Computed values

formula	functional	remark	bond dissociation energy D_0 [eV]
removal of one fluorine atom from an isolated MgF(NH2) molecule to leave Mg(NH2)	ωB97M-V//ωB97X-D3(BJ)	not checked against measurements	6.13
unimolecular gas-phase decomposition of Ti(GeH3)Cl3 to TiCl3 + GeH3	B2GP-PLYP-D3(BJ)//ωB97X-D3(BJ)	not checked against measurements	1.88
the gas-phase dissociation AsS → As + S	r2SCAN-D4//ωB97X-D3(BJ)	not checked against measurements	4.11
gas-phase dissociation TaMeCl4 → TaMeCl3 + Cl	PBE0-D3(BJ)//ωB97X-D3(BJ)	not checked against measurements	3.85
removal of one fluorine atom from an isolated SiH3F molecule to leave SiH3	B2GP-PLYP-D3(BJ)//ωB97X-D3(BJ)	not checked against measurements	6.40
removal of one hydrogen atom from an isolated AlH(SH) molecule to leave Al(SH)	PBE0-D3(BJ)//ωB97X-D3(BJ)	not checked against measurements	1.82
the gas-phase dissociation Ru(EtCp)Et(CO) → Ru(EtCp)Et + CO	PBE0-D3(BJ)//ωB97X-D3(BJ)	not checked against measurements	2.37
removal of one sulfur atom from an isolated WOS molecule to leave WO	ωB97M-V//ωB97X-D3(BJ)	not checked against measurements; a ground state's spin is unsure; spin-contaminated	4.62